DFT results

* SnSi4Ge5 (I-4m2), -3.6% biaxial strain in the (001) plane, other dimensions held: GGA-PBEsol (remark: doubtful: the gap is so narrow that the bands may be crossed or inverted) calculated smallest valence-to-conduction band gap at the same k-point 0.119 eV
* cubic PbZrO3 (Pm-3m): HSE calculated smallest valence-to-conduction band gap at the same k-point 3.483 eV